formula & case & theory & remark & energy of dissociation at 0 K [eV] \\
\hline
gas-phase dissociation TaCl4(OSiMe3)⁺ (in loosely held pieces) → TaCl4 + OSiMe3⁺ (rearranged) & - & ωB97M-V//ωB97X-D3(BJ) & not checked against measurements & 1.49 \\
the gas-phase dissociation Co(CO)2(NO)(NCMe)⁻ → Co(CO)2(NO)⁻ + MeCN & NCMe: acetonitrile & ωB97M-V//ωB97X-D3(BJ) & not checked against measurements; spin-contaminated; the ion is at best metastable & -0.54 \\
gas-phase dissociation V(NMe2)⁺ → V⁺ + NMe2 & - & ωB97M-V//ωB97X-D3(BJ) & not checked against measurements; unsure, as CCSD(T) disagrees & 3.33 \\
the gas-phase dissociation MoO2Cl2(py)⁺ (rearranged) → MoO2Cl2⁺ + pyridine & py: pyridine & ωB97M-V//ωB97X-D3(BJ) & not checked against measurements & 3.28 \\
gas-phase dissociation Se(OMe)⁺ → Se⁺ + OCH3 & - & ωB97M-V//ωB97X-D3(BJ) & not checked against measurements & 3.31 \\
dissociation of RuO2(OH)⁻ into RuO(OH) and O⁻ in the gas phase & - & ωB97M-V//ωB97X-D3(BJ) & not checked against measurements; unsure, as CCSD(T) disagrees; a ground state's spin is unsure & 5.82 \\
reaction GeF⁻(g) → Ge(g) + F⁻(g) & - & ωB97M-V//ωB97X-D3(BJ) & not checked against measurements; an atom's spin-orbit lowering may be too small & 2.85 \\
gas-phase dissociation AlH2(iPr)⁻ → AlH2⁻ + iPr & - & ωB97M-V//ωB97X-D3(BJ) & not checked against measurements & 2.17 \\
the gas-phase dissociation CrO2HEt⁻ (rearranged) → CrO2Et⁻ (rearranged) + H & - & ωB97M-V//ωB97X-D3(BJ) & not checked against measurements; unsure, as CCSD(T) disagrees; the double hybrid and the other functionals disagree & 2.41 \\
gas-phase dissociation Ta(NtBu)(NH2)3⁺ → Ta(NtBu)(NH2)2 + NH2⁺ & - & ωB97M-V//ωB97X-D3(BJ) & not checked against measurements & 7.86 \\
unimolecular decomposition FeO(OH)2⁻ → OH + FeO(OH)⁻ in vacuum & - & ωB97M-V//ωB97X-D3(BJ) & not checked against measurements; unsure, as CCSD(T) disagrees; the double hybrid and the other functionals disagree & 3.44 \\
the gas-phase dissociation GeCl3(OSiMe3)⁻ → GeCl2(OSiMe3) + Cl⁻ & - & ωB97M-V//ωB97X-D3(BJ) & not checked against measurements & 1.99 \\
Cl atom loss from gas-phase SiClBr3⁻ to give SiBr3⁻ & - & ωB97M-V//ωB97X-D3(BJ) & not checked against measurements & 2.49 \\
gas-phase elimination of atomic hydrogen from PH2F⁺ yielding PHF⁺ & - & ωB97M-V//ωB97X-D3(BJ) & not checked against measurements & 2.56 \\
dissociation of RhF3⁻ into RhF2 and F⁻ in the gas phase & - & ωB97M-V//ωB97X-D3(BJ) & not checked against measurements; a ground state's spin is unsure & 2.78 \\
gas-phase dissociation SiF3(Me-amd)⁺ → SiF2(Me-amd)⁺ + F & Me-amd: N,N'-dimethylacetamidinato & ωB97M-V//ωB97X-D3(BJ) & not checked against measurements & 3.16 \\
gas-phase reaction SiH(NH2)2⁻ → SiH(NH2) + NH2⁻ & - & ωB97M-V//ωB97X-D3(BJ) & not checked against measurements & 2.86 \\
gas-phase dissociation ZnCpMe⁻ (rearranged) → ZnCp + CH3⁻ & - & ωB97M-V//ωB97X-D3(BJ) & not checked against measurements; the ion is at best metastable & 2.78 \\
the gas-phase dissociation GeCl3(NH2)⁺ → GeCl2(NH2)⁺ + Cl & - & ωB97M-V//ωB97X-D3(BJ) & not checked against measurements & 1.60 \\
removal of a neutral NO fragment from Rh(CO)2(NO)⁺ in vacuum to leave Rh(CO)2⁺ & - & ωB97M-V//ωB97X-D3(BJ) & not checked against measurements; unsure, as CCSD(T) disagrees; a ground state's spin is unsure & 1.33 \\
gas-phase dissociation InMe(NiPr2)⁻ → In(NiPr2)⁻ + CH3 & - & ωB97M-V//ωB97X-D3(BJ) & not checked against measurements & 2.32 \\
gas-phase dissociation YCl3(NHMe2)⁺ (in loosely held pieces) → YCl3⁺ + HNMe2 & - & ωB97M-V//ωB97X-D3(BJ) & not checked against measurements & 2.98 \\
gas-phase dissociation B(allyl)Cl2⁻ → B(allyl)Cl⁻ + Cl & - & ωB97M-V//ωB97X-D3(BJ) & not checked against measurements & 3.34 \\
the gas-phase dissociation Mo(iPr)F5⁻ → MoF5 + iPr⁻ & - & ωB97M-V//ωB97X-D3(BJ) & not checked against measurements & 4.76 \\
the gas-phase dissociation GeHF3⁻ → GeF3⁻ + H & - & ωB97M-V//ωB97X-D3(BJ) & not checked against measurements & 0.41 \\
unimolecular decomposition SeCl(NCO)⁻ → NCO + SeCl⁻ in vacuum & - & ωB97M-V//ωB97X-D3(BJ) & not checked against measurements & 2.33 \\
gas-phase dissociation Hf(EtCp)(NMe2)⁺ (rearranged) → Hf(EtCp)⁺ + NMe2 & - & ωB97M-V//ωB97X-D3(BJ) & not checked against measurements; a ground state's spin is unsure; spin-contaminated & 4.50 \\
gas-phase dissociation SbCl2(SMe)⁻ → SbCl(SMe) + Cl⁻ & - & ωB97M-V//ωB97X-D3(BJ) & not checked against measurements & 1.50 \\
gas-phase dissociation pyridazine⁻ → C4H3N2 (SMILES [c]1ccnnc1) + H⁻ & - & ωB97M-V//ωB97X-D3(BJ) & not checked against measurements; more diffuse functions might bind the anion more; the ion is at best metastable; a dipole-bound anion wouldn't show in this basis & 3.98 \\
gas-phase dissociation NbO(OMe)⁺ → NbO⁺ + OCH3 & - & ωB97M-V//ωB97X-D3(BJ) & not checked against measurements & 4.17 \\
gas-phase dissociation SiF2(OSiMe3)⁻ → SiF2 + OSiMe3⁻ & - & ωB97M-V//ωB97X-D3(BJ) & not checked against measurements & 2.82 \\
gas-phase dissociation MgMe(OH)⁺ → MgMe + OH⁺ & - & ωB97M-V//ωB97X-D3(BJ) & not checked against measurements & 8.71 \\